Calculated properties

crystal & space group & case & method & remark & result \\
\hline
the aqueous cleavage of the Si-C bond of Si(OH)3-CH2NH2 (a cluster model of a low-k film, as made or after a plasma) by HF & - & 3 further explicit waters, etchant at 1 mol/L, associative path & LC-ωPBE-D3(BJ)/SMD//B3LYP-D4 & this method missed its lab check; the change with temperature is unreliable & log10 of the Eyring rate per bond in s⁻¹ (80 °C, 1 mol/L of etchant) -5.8 \\
amorphous In-Ga-Zn oxide (In:Ga:Zn = 4:1:1) & - & In atom (bonded to 5 O at 2.05 to 2.34 Å), defect-free, quenched sample 3 & HSE06 on r²SCAN geometries & such values missed their lab check, which had only other elements; a learned potential made the glass & quadrupole coupling C_Q of ¹¹⁵In 260 MHz \\
Ru(0001) surface with a monolayer of hydrogen adsorbed at fcc hollow sites & - & Si atom (in C6H19N2Si, which has no bond to the surface; bonded to 2 N and 2 C) of reacted SiMe2(NMe2)2 (turned into C6H19N2Si (with H from the slab, with no bond to the surface)), at a coverage of 0.99/nm² & r²SCAN ΔSCF on r²SCAN+rVV10 geometries & not checked against measurements; other products may be lower & initial-state part of the Si 2p3/2 shift (relative to Si bonded to 2 N and 2 C in gaseous SiMe2(NMe2)2, after adding the adsorbate-free surface's work function) 3.27 eV \\
monoclinic HfO2 & P21/c & W on Hf's site next to a vacancy of O, in its lowest form at each charge & DD-r²SCAN & not checked against measurements & relaxation volume (charge +1, Fermi level at the valence band top) -5.4 Å³; relaxation volume (charge +1, Fermi level at the conduction band bottom) -4.1 Å³ \\
bare r-TiO$_{2}$(110) (r = rutile) & - & top Ti atom (originally bonded to 5 O) carrying 2 tfac (the surface has 2 H on its O atoms; tfac = trifluoroacetylacetonate), surface area of 1.15 nm² per cell & r²SCAN+rVV10 & a state may be metastable; sensitive to the slab's thickness & Bader charge of the Ti atom 2.38 e; total Bader charge of the ligands -1.35 e; outward displacement of the Ti atom 0.98 Å; length of the Ti atom's shortest bond to the surface 1.93 Å; number of the Ti atom's remaining bonds to the surface 4 \\
HMe-amd adsorbed on Ni/Si-terminated NiSi(111) & - & HMe-amd: N,N'-dimethylacetamidine & detailed balance with unit sticking on RPBE//rev-vdW-DF2 & the same calculation in rev-vdW-DF2 missed its lab check on binding energies & log10 of the desorption rate constant in s⁻¹ (200 °C) 10.5; log10 of the desorption rate constant in s⁻¹ (300 °C) 12.2; log10 of the desorption rate constant in s⁻¹ (400 °C) 13.3 \\
amorphous indium zinc oxide with an atomic In:Zn ratio of 2:1 & - & O atom (bonded to 4 In; 1.73 Å from the defect) at interstitial H (charge -1; as a hydroxyl; nearest metals In at 2.3 Å, Zn at 2.3 Å, In at 2.4 Å, In at 2.5 Å and In at 2.9 Å) & LAK on r²SCAN geometries & such values missed their lab check; a learned potential made the glass; it may ionize in a larger cell; metals trap two of the electrons, and in HSE06 such forms are almost never as stable as charge +1; includes a lasting rearrangement of the glass & quadrupole coupling C_Q of ¹⁷O -1.79 MHz \\
alpha-aluminum oxide & R$\bar{3}$c & oxygen vacancy, spin state with total moment 0 μB for defect charge +2 and 1 μB for defect charge +1 & DFT-HSE06 & such values missed their lab check & relaxation energy (charge +2, from the geometry of charge +1) 1.56 eV; Huang Rhys factor (charge +2, from the geometry of charge +1) 25; effective phonon energy (charge +2, along the +2/+1 configuration coordinate) 55 meV; relaxation energy (charge +1, from the geometry of charge +2) 1.56 eV; Huang Rhys factor (charge +1, from the geometry of charge +2) 25; effective phonon energy (charge +1, along the +2/+1 configuration coordinate) 55 meV \\